According to r²SCAN+rVV10, Ni<sub>3</sub>GeS (Pnma) (remark: the magnetic order is undecided) has a maximum on-site magnetic moment of 0.14 μ_B, a saturation magnetization of 0.06 T, an unsigned degree of spin polarisation at E<sub>F</sub> of 32 % and a min(E<sub>non</sub>-FM) − E<sub>FM</sub> of 0.0 meV per magnetic atom.

According to DFT (r2SCAN), LiFe2 (Fd-3m) has a maximum on-site magnetic moment of 2.80 μ_B, a saturation magnetization of 1.50 T, an unsigned degree of spin polarisation at E<sub>F</sub> of 67 % and a min(E<sub>non</sub>-FM) − E<sub>FM</sub> of 39 meV per magnetic atom.

At the r²SCAN+U level, RbCu<sub>5</sub>V<sub>3</sub>O<sub>13</sub> (P-1) (remark: the magnetic order is undecided) shows a maximum on-site magnetic moment of 0.72 μ_B, a saturation magnetization of 0.00 T and a min(E<sub>non</sub>-FM) − E<sub>FM</sub> of -8 meV per magnetic atom.

At the r²SCAN+U level, GdNi2O4 (Fd-3m) shows a maximum on-site magnetic moment of 6.80 μ_B, a saturation magnetization of 1.40 T, an unsigned degree of spin polarisation at E<sub>F</sub> of 100 % and a min(E<sub>non</sub>-FM) − E<sub>FM</sub> of 12 meV per magnetic atom.

At the DFT (r2SCAN) level, Ag<sub>2</sub>IrF<sub>6</sub> (C2/m) (remark: the magnetic order is undecided) shows a maximum on-site magnetic moment of 0.49 μ_B, a saturation magnetization of 0.09 T and a min(E<sub>non</sub>-FM) − E<sub>FM</sub> of 1 meV per magnetic atom.

At the DFT (r2SCAN) level, YMg<sub>2</sub>In<sub>3</sub> (Pmmm) shows a maximum on-site magnetic moment of 0.29 μ_B, a saturation magnetization of 0.04 T and an unsigned degree of spin polarisation at E<sub>F</sub> of 5 %.

At the DFT (r2SCAN) level, TiFe7 (Im-3m) shows a maximum on-site magnetic moment of 2.71 μ_B, a saturation magnetization of 1.87 T and an unsigned degree of spin polarisation at E<sub>F</sub> of 58 %.

At the DFT (r2SCAN) level, Tm<sub>2</sub>FeCo<sub>2</sub> (Immm) (remark: 4f moments left out) shows a maximum on-site magnetic moment of 2.75 μ_B, a saturation magnetization of 0.00 T, an unsigned degree of spin polarisation at E<sub>F</sub> of 0.00 % and a min(E<sub>non</sub>-FM) − E<sub>FM</sub> of -40 meV per magnetic atom.